K₂YAcTe₄ (P2/m, monoclinic); r²SCAN+rVV10; Y–Te nearest-neighbor distance: 3.13 angstrom; Ac–Te nearest-neighbor distance: 3.30 angstrom; K–Te nearest-neighbor distance: 3.45 angstrom
TbCo9Si2 (I41/amd); DFT (r2SCAN); nearest-neighbour Co–Co distance: 2.32 angstrom; Co–Si nearest-neighbor distance: 2.35 angstrom; Tb–Co nearest-neighbor distance: 3.04 angstrom
Ba₃SrGa (C2/m, monoclinic); DFT (r2SCAN); Sr–Ga nearest-neighbor distance: 3.18 angstrom; Ba–Ga nearest-neighbor distance: 3.26 angstrom
Ag₂PdF₇ (C2/c, monoclinic); DFT (r2SCAN); Pd–F nearest-neighbor distance: 1.92 angstrom; Ag–F nearest-neighbor distance: 2.05 angstrom